crystal; symmetry; functional; magnetic moment [Bohr magnetons per atom]
Tl2HgSnTe4; I-42m, tetragonal; HSE06 hybrid DFT; 0.00
Ba2AuAs; Pmn21, orthorhombic; r2SCAN meta-GGA; 0.00